Relaxed structures from a DFT study of a free-standing (111) film of 6 cation layers cut from monoclinic (P21/c) Hf0.5Zr0.5O2; Hf and Zr in alternate planes, bare, doped with 1 Sr for Hf and 1 O vacancy per 49 Å² cell

They can include metastable forms, forms that only their symmetry keeps from distorting, and reference structures, such as a clean host or a free molecule. Many lattices were held, and may come from another functional. Learned potentials proposed many of the starting structures, and made any amorphous part.

A film (11 Hf, 47 O, 1 Sr and 12 Zr atoms), relaxed in r2SCAN+rVV10:
71
Lattice="7.2949 0 0 -3.1298 6.7151 0 0 0 30.3" pbc="T T F"
O -1.107 6.079 6.993
O -0.315 1.199 7.318
O 1.769 5.374 7.275
O 3.476 2.077 7.525
Zr 1.653 1.047 7.937
Zr 5.226 0.646 7.997
Hf -0.112 4.845 8.22
Hf 3.191 4.091 8.284
O 1.273 3.225 8.618
O 5.255 4.113 8.637
O 0.157 6.628 9.138
O 3.114 5.93 9.28
O 5.526 1.621 9.779
O 1.117 0.951 10.003
O 3.28 3.373 10.202
O -0.146 4.404 10.403
Zr 5.288 3.403 10.728
Zr 1.366 2.927 10.847
Hf 6.542 0.224 11.01
Hf -0.473 6.481 11.131
O -2.37 5.506 11.455
O 1.516 6.537 11.637
O -0.456 2.201 11.86
O 2.388 1.503 12.129
O 1.875 3.961 12.558
O 4.687 3.236 12.812
O -0.401 5.579 13.059
O 3.477 6.683 13.235
Zr 1.577 5.693 13.611
Zr -2.319 5.211 13.681
Hf 2.831 2.539 13.842
Hf 6.231 2.041 13.898
O 4.333 1.087 14.274
O 0.914 2.168 14.444
O 3.114 4.49 14.709
O -1.354 3.758 14.966
O -1.838 6.256 15.38
O 0.974 5.545 15.677
O 6.306 1.149 15.854
O 2.891 2.258 16.053
Zr 0.972 1.299 16.428
Zr 4.413 0.794 16.518
Hf -0.892 4.811 16.646
Hf 2.504 4.337 16.759
O 0.601 3.39 17.095
O 4.495 4.455 17.288
O 2.526 0.081 17.487
O 2.242 6.045 17.842
O 4.869 1.8 18.244
O 0.387 1.123 18.493
O 2.581 3.385 18.673
O -0.831 4.569 18.911
Zr 4.546 3.56 19.245
Zr 0.684 3.092 19.423
Hf -1.197 6.654 19.434
Hf 5.721 0.383 19.598
O 4.276 5.68 20.02
O 0.686 6.701 20.126
O 6.074 2.381 20.354
O 1.607 1.448 20.758
O 1.161 4.016 21.081
O 3.837 3.369 21.207
O 5.918 0.247 21.794
Zr 3.897 5.211 22.123
Zr 5.609 2.354 22.39
Hf 2.027 2.641 22.397
Sr 0.577 5.883 22.594
O -1.621 4.582 22.724
O 3.779 1.661 23.109
O 0.188 2.256 23.156
O 2.52 4.452 23.307

A film (11 Hf, 47 O, 1 Sr and 12 Zr atoms), relaxed in r2SCAN+rVV10:
71
Lattice="7.2949 0 0 -3.1298 6.7151 0 0 0 30.4" pbc="T T F"
O -1.15 6.101 6.993
O -0.357 1.227 7.316
O 1.728 5.399 7.274
O 3.434 2.1 7.523
Zr 1.611 1.07 7.935
Zr 5.185 0.671 7.995
Hf -0.152 4.868 8.219
Hf 3.151 4.116 8.282
O 1.234 3.249 8.617
O 5.216 4.133 8.635
O 0.118 6.65 9.136
O 3.08 5.958 9.273
O 5.48 1.641 9.78
O 1.077 0.975 10.001
O 3.239 3.408 10.202
O -0.187 4.426 10.404
Zr 5.25 3.426 10.725
Zr 1.329 2.947 10.845
Hf 6.499 0.244 11.009
Hf -0.513 6.504 11.13
O -2.41 5.53 11.455
O 1.479 6.545 11.633
O -0.496 2.218 11.857
O 2.365 1.533 12.115
O 1.82 3.975 12.568
O 4.647 3.258 12.81
O -0.446 5.626 13.066
O 3.432 6.698 13.244
Zr 1.536 5.706 13.614
Zr -2.359 5.227 13.681
Hf 2.79 2.557 13.843
Hf 6.189 2.061 13.896
O 4.294 1.107 14.272
O 0.88 2.151 14.432
O 3.08 4.497 14.716
O -1.356 3.788 14.941
O -1.909 6.251 15.406
O 0.939 5.558 15.678
O 6.253 1.232 15.877
O 2.842 2.264 16.061
Zr 0.938 1.304 16.418
Zr 4.368 0.802 16.511
Hf -0.918 4.808 16.652
Hf 2.493 4.344 16.786
O 0.595 3.4 17.115
O 4.493 4.38 17.29
O 2.495 0.067 17.492
O 2.269 6.095 17.788
O 4.638 1.746 18.309
O 0.359 1.12 18.468
O 2.556 3.544 18.765
O -0.849 4.583 18.905
Zr 4.562 3.557 19.301
Zr 0.654 3.098 19.437
Hf -1.198 6.659 19.439
Hf 5.766 0.426 19.534
O 4.318 5.733 19.992
O 6.093 2.344 20.214
O 0.697 6.537 20.212
O 1.696 1.566 20.628
O 0.927 3.971 21.227
O 3.983 3.542 21.344
O 5.879 0.114 21.645
Zr 4.091 5.394 22.109
Zr 0.817 5.927 22.22
Hf 2.155 2.571 22.39
O -1.211 5.386 22.453
Sr 5.877 2.385 22.646
O 3.602 1.119 22.87
O 2.446 4.708 23.171
O 0.717 1.927 23.407

A film (11 Hf, 47 O, 1 Sr and 12 Zr atoms), relaxed in r2SCAN+rVV10:
71
Lattice="7.2949 0 0 -3.1298 6.7151 0 0 0 30.6" pbc="T T F"
O -1.166 6.051 6.996
O -0.368 1.186 7.319
O 1.716 5.352 7.277
O 3.421 2.052 7.529
Zr 1.6 1.021 7.937
Zr 5.176 0.623 7.997
Hf -0.165 4.819 8.221
Hf 3.139 4.071 8.287
O 1.223 3.202 8.621
O 5.206 4.079 8.637
O 0.106 6.601 9.136
O 3.076 5.916 9.27
O 5.464 1.591 9.787
O 1.065 0.927 10.003
O 3.225 3.376 10.211
O -0.202 4.376 10.409
Zr 5.239 3.372 10.726
Zr 1.314 2.897 10.845
Hf 6.488 0.196 11.016
Hf -0.523 6.457 11.13
O -2.418 5.48 11.454
O 1.47 6.483 11.629
O -0.504 2.163 11.867
O 2.381 1.497 12.095
O 1.778 3.913 12.586
O 4.64 3.198 12.811
O -0.461 5.624 13.082
O 3.413 6.64 13.247
Zr 1.529 5.658 13.618
Zr -2.366 5.161 13.665
Hf 2.787 2.497 13.835
Hf 6.184 2.005 13.925
O 4.287 1.063 14.299
O 0.897 2.023 14.429
O 3.082 4.424 14.697
O -1.306 3.759 14.916
O -2.031 6.142 15.421
O 0.982 5.519 15.682
O 6.236 1.23 15.927
O 2.844 2.236 16.087
Zr 0.96 1.202 16.401
Zr 4.335 0.76 16.559
Hf 2.5 4.304 16.748
Hf -0.949 4.77 16.675
O 0.615 3.356 17.074
O 4.484 4.288 17.319
O -0.625 6.693 17.376
O 2.311 6.074 17.785
O 0.323 1.144 18.467
O 4.575 1.643 18.506
O 2.511 3.591 18.768
O -0.877 4.347 18.944
Zr 0.617 2.981 19.25
Zr 4.501 3.513 19.373
Hf 5.942 0.287 19.497
Sr -0.908 6.693 19.763
O 4.159 5.64 20.251
O 6.215 2.16 20.518
O 1.305 6.231 20.633
O 1.697 2.145 20.768
O 4.118 3.325 21.407
O -1.016 6.014 22.22
Zr 4.333 5.244 22.395
Hf 5.766 2.264 22.596
Hf 2.244 2.534 22.573
Zr 1.009 6.095 22.569
O 6.146 0.196 22.736
O 2.25 4.498 22.934
O 3.839 1.332 23.173
O 0.377 2.44 23.18
O 5.152 3.907 23.604

A film (11 Hf, 47 O, 1 Sr and 12 Zr atoms), relaxed in r2SCAN+rVV10:
71
Lattice="7.2949 0 0 -3.1298 6.7151 0 0 0 30.4" pbc="T T F"
O -1.194 6.017 6.978
O 1.725 5.321 7.249
O -0.362 1.256 7.3
O 3.409 2.035 7.492
Zr 1.603 1.005 7.913
Zr 5.186 0.621 7.952
Hf -0.147 4.786 8.171
Hf 3.14 4.05 8.271
O 1.257 3.187 8.618
O 5.24 3.978 8.602
O 3.231 5.947 9.132
O 0.127 6.55 9.084
O 5.283 1.483 9.778
O 1.189 0.955 9.999
O 3.221 3.475 10.254
O -0.148 4.363 10.373
Zr 5.29 3.359 10.648
Hf 6.533 0.144 10.936
Zr 1.338 2.881 10.873
Hf -0.45 6.425 11.092
O -2.3 5.492 11.361
O -0.493 2.112 11.57
O 1.567 6.208 11.566
O 2.463 1.462 12.176
O 4.662 3.33 12.758
O 1.504 3.623 12.944
O -0.382 5.601 13.066
O 3.495 6.535 13.118
Zr 1.617 5.67 13.618
Zr -2.258 5.262 13.706
Hf 3.143 2.549 13.775
Sr -0.627 2.143 13.89
O 4.351 0.986 14.354
O 3.135 4.514 14.728
O -1.491 3.912 15.099
O -1.809 6.454 15.388
O 0.946 5.504 15.732
O 2.644 2.253 15.908
O 6.357 1.093 16.099
Zr 4.412 0.767 16.514
Zr 0.947 1.226 16.731
Hf 2.456 4.329 16.749
Hf -0.945 4.862 16.716
O 0.511 3.352 17.148
O 4.415 4.51 17.352
O 2.486 0.086 17.685
O 2.15 6.03 17.882
O 4.787 1.798 18.285
O 0.312 1.081 18.687
O 2.501 3.401 18.678
O -0.919 4.543 18.988
Zr 4.472 3.545 19.28
Zr 0.609 3.118 19.441
Hf 5.747 0.366 19.581
Hf -1.275 6.601 19.754
O 4.129 5.634 20.053
O 0.736 6.646 20.244
O 6.018 2.343 20.44
O 1.678 1.697 20.663
O 0.956 4.1 21.156
O 3.851 3.381 21.307
O 5.846 0.117 21.847
O -1.229 5.925 21.781
Zr 0.827 5.943 22.204
Zr 4.135 5.17 22.258
Hf 1.943 2.653 22.42
Hf 5.505 2.242 22.459
O 3.655 1.28 22.933
O 0.164 2.115 23.073
O 2.251 4.621 23.19
O 5.174 3.944 23.422

A film (11 Hf, 47 O, 1 Sr and 12 Zr atoms), relaxed in r2SCAN+rVV10:
71
Lattice="7.2949 0 0 -3.1298 6.7151 0 0 0 30.5" pbc="T T F"
O -1.306 6.049 7.02
O -0.463 1.317 7.322
O 1.627 5.366 7.274
O 3.309 2.074 7.521
Zr 1.499 1.046 7.938
Zr 5.088 0.659 7.968
Hf -0.247 4.816 8.209
Hf 3.052 4.099 8.295
O 5.147 4.001 8.632
O 1.17 3.233 8.654
O 3.155 6.011 9.137
O 0.044 6.586 9.104
O 5.176 1.514 9.814
O 1.088 0.993 10.021
O 3.129 3.574 10.274
O -0.259 4.394 10.408
Zr 5.188 3.374 10.684
Zr 1.267 2.921 10.904
Hf 6.427 0.192 10.953
Hf -0.522 6.485 11.105
O -2.393 5.538 11.384
O -0.576 2.139 11.615
O 1.48 6.209 11.584
O 2.524 1.566 12.074
O 4.543 3.368 12.81
O 1.404 3.669 12.974
O -0.497 5.726 13.102
O 3.37 6.552 13.147
Zr -2.416 5.237 13.563
Zr 1.509 5.681 13.642
Hf 2.895 2.437 13.906
Sr -0.761 2.216 13.95
O 4.325 1.024 14.433
O 1.385 1.173 14.68
O 3.1 4.501 14.76
O -1.43 4.319 15.148
O 1.015 5.548 15.825
O 6.441 1.14 16.182
O 2.994 2.39 16.261
Zr 4.497 0.833 16.577
Zr 1.082 1.39 16.657
Hf 2.647 4.415 16.825
Hf -0.723 4.811 16.879
O 0.686 3.363 17.218
O 4.574 4.638 17.446
O 2.469 0.058 17.537
O 2.224 6.089 17.968
O 4.898 1.863 18.377
O 0.45 1.143 18.749
O 2.63 3.535 18.811
O -0.757 4.582 19.08
Zr 4.594 3.602 19.373
Zr 0.764 3.136 19.544
Hf 5.876 0.429 19.632
Hf -1.178 6.653 19.804
O 4.26 5.688 20.124
O 0.843 6.687 20.283
O 6.14 2.397 20.528
O 1.827 1.74 20.744
O 1.047 4.122 21.271
O 3.969 3.434 21.39
O -1.117 5.993 21.821
O 5.955 0.16 21.894
Zr 0.942 5.994 22.248
Zr 4.257 5.222 22.331
Hf 5.639 2.286 22.537
Hf 2.07 2.7 22.515
O 3.783 1.33 23.007
O 0.296 2.126 23.157
O 2.384 4.672 23.264
O 5.329 4.005 23.48

A film (11 Hf, 47 O, 1 Sr and 12 Zr atoms), relaxed in r2SCAN+rVV10:
71
Lattice="7.2949 0 0 -3.1298 6.7151 0 0 0 30.5" pbc="T T F"
O -1.166 6.072 6.999
O -0.359 1.253 7.315
O 1.726 5.383 7.279
O 3.427 2.073 7.537
Zr 1.606 1.045 7.933
Zr 5.191 0.657 7.994
Hf -0.154 4.837 8.216
Hf 3.158 4.106 8.288
O 1.249 3.232 8.624
O 5.229 4.073 8.627
O 0.121 6.611 9.139
O 3.157 5.973 9.216
O 5.432 1.591 9.809
O 1.092 0.946 10.004
O 3.237 3.493 10.236
O -0.197 4.384 10.408
Zr 5.262 3.391 10.73
Zr 1.34 2.913 10.839
Hf 6.529 0.2 10.998
Hf -0.498 6.464 11.131
O -2.37 5.509 11.47
O 1.526 6.371 11.591
O -0.474 2.136 11.842
O 2.543 1.554 12.008
O 1.586 3.836 12.638
O 4.781 3.279 12.837
O -0.458 5.763 13.17
O 3.481 6.667 13.241
Zr 1.588 5.678 13.574
Zr -2.328 5.194 13.739
Hf 2.833 2.482 13.808
Hf 6.276 2.019 13.914
O 4.422 1.108 14.216
O 0.989 1.847 14.427
O 3.111 4.425 14.443
O -1.248 3.756 15.05
O 0.968 5.658 15.658
O -2.183 5.945 15.809
O 6.342 1.18 15.902
O 2.921 2.138 15.98
Zr 1.041 1.276 16.481
Zr 4.47 0.876 16.579
Hf -0.568 4.873 16.645
Sr 2.967 4.483 16.738
O 0.638 3.302 17.2
O 2.568 0.13 17.618
O 2.13 6.242 17.979
O 4.929 2.052 18.241
O 0.374 1.102 18.603
O -1.05 4.582 18.77
O 2.656 3.48 18.922
Zr 0.722 3.121 19.353
Zr 4.537 3.549 19.541
Hf 5.831 0.455 19.592
Hf -1.237 6.657 19.663
O 4.161 5.662 20.046
O 3.89 0.067 20.239
O 6.066 2.412 20.534
O 1.645 1.71 20.664
O 0.945 4.144 21.12
O 3.891 3.411 21.463
O -1.21 5.923 21.718
O 5.886 0.167 21.886
Zr 0.839 5.993 22.168
Zr 4.177 5.25 22.338
Hf 1.916 2.716 22.41
Hf 5.521 2.28 22.557
O 3.662 1.304 22.959
O 0.182 2.15 23.14
O 2.242 4.667 23.183
O 5.217 4.024 23.501
